LiPa3Rb4Te8 (R-3m, #166) by r²SCAN+rVV10 → magnetic moment at the Pa site 1.23 Bohr magnetons
NiMn4O8 (C2/m) by r²SCAN+U → magnetic moment at the Ni site 1.45 Bohr magnetons
Rb4Ac3PuO8 (R-3m) by r2SCAN → magnetic moment at the Pu site 4.45 Bohr magnetons
Na2CrNpO6 (P21/c) by r²SCAN+U → magnetic moment at the Cr site 2.32 Bohr magnetons, magnetic moment at the Np site 0.32 Bohr magnetons
CaPuBr6 (R-3) by r²SCAN+U → magnetic moment at the Pu site 4.06 Bohr magnetons, magnetic moment at the Br site -0.04 Bohr magnetons
AgCl6CsMo (P312, #149) by r²SCAN+U+rVV10 → magnetic moment at the Ag site -0.04 Bohr magnetons, magnetic moment at the Mo site 1.54 Bohr magnetons
Fe3MnNi6 (P21/m, #11) by r2SCAN → magnetic moment at the Mn site 3.54 Bohr magnetons
NaCrCl4 (C2/c) by r²SCAN+U+rVV10 → magnetic moment at the Cr site 2.71 Bohr magnetons